DFT results

oxygen-vacancy–chlorine complex near the interface of an amorphous HfO2 film on amorphous SiO2 (within non-crystalline HfO2, 1.2 Å from interface no. 1) was studied in r2SCAN (remark: one site in one model; the glass itself may hold the carrier; includes a wider rearrangement of the stack; the same calculation in HSE06 missed its lab check), where its transition level above valence band of amorphous HfO2 (+1/-1) equals 3.99 eV.

interstitial oxygen near the interface between amorphous HfO2 and the underlying amorphous Al2O3 (layer: amorphous HfO2, distance from interface 1: 3.1 Å, bonded atoms: 2 Hf + 1 O (charge +2), 3 Hf (charge -2)) was studied in r2SCAN (remark: one site in one model; the glass itself may hold the carrier; includes a wider rearrangement of the stack; the defect moves or rebonds away from this site; not converged with the cell's size; the same calculation in HSE06 missed its lab check), where its transition level above valence band of amorphous HfO2 (0/-2) equals 0.67 eV.